Mg6ZnS2Se5 (R3m) was studied in r2SCAN meta-GGA, where its enthalpy of formation equals -1.42 eV atom⁻¹.
Within PET-MAD-S 1.6 (machine-learned potential), LaIrZn (P-6m2) (remark: without LO-TO splitting) is found to have a highest-frequency Γ mode without LO–TO splitting of 198 cm^-1.
Within DFT-LDA, TiIrRhIn (No. 119) (ε_biax = -0.5% in the (001) plane) is found to have an atomic volume of 15.0 A^3/atom.
Within HSE06 hybrid DFT, SrPdRuGe2 (No. 119) is found to have an enthalpy of formation of -0.70 eV atom⁻¹.
Within GGA-PBEsol, ZnLuGaSe2STe (No. 1) (remark: without LO-TO splitting) is found to have a highest-frequency Γ mode without LO–TO splitting of 325 cm^-1.
Within HSE06 hybrid DFT, ordered Hf0.75Zr0.25Se2 (No. 164) (under 4 GPa pressure) is found to have a calculated minimum vertical band gap of 1.526 eV.
Cu3Sn (No. 194) (ε_biax = +1.5% in the (11-20) plane) was studied in GGA-PBEsol (remark: doubtful), where its average DOS within approximately ±0.2 eV of the Fermi level equals 0.286 states/eV per atom.
ZrS2 (No. 166) was studied in r2SCAN+rVV10, where its density equals 3.674 g/cm^3, its avg. NN distance rNN equals 2.566 Å, its lattice parameter a equals 3.679 Å, its lattice parameter c equals 17.97 Å and its ⟨d⟩ from the S site to its 3 NNs equals 2.566 Å. Measurements on ZrS2 (P-3m1) find a density of 3.82 g/cm³ (pycnometry).
InGaSSe2 (No. 160) was studied in r2SCAN+D3(BJ), where its mh* (harmonic average over directions) equals 0.548 m_0.
Within r2SCAN meta-GGA, Sr2HfO4 (No. 55) (ε_biax = -3% in the (001) plane) (remark: without LO-TO splitting) is found to have a highest-frequency Γ mode without LO–TO splitting of 672 cm^-1.
La2O2Te (P-3m1) was studied in MACE-MPA-0 (machine-learned potential), where its enthalpy of formation equals -3.05 eV atom⁻¹.
ordered Hg0.5Zn0.5Se0.5S0.5 (No. 9) (-1.2% [010] uniaxial strain) was studied in r2SCAN meta-GGA, where its calculated minimum vertical band gap equals 0.707 eV.